{"compound": "monoclinic Pd3Sc2S6", "space_group": "C2/m, no. 12", "method": "rev-vdW-DF2", "net magnetization [μB/atom]": 0.00}
{"compound": "monoclinic Nd2CuTiO6", "space_group": "P2_1/c, no. 14", "method": "HSE", "remark": "4f levels left out", "computed direct gap Eg^dir [eV]": 3.34}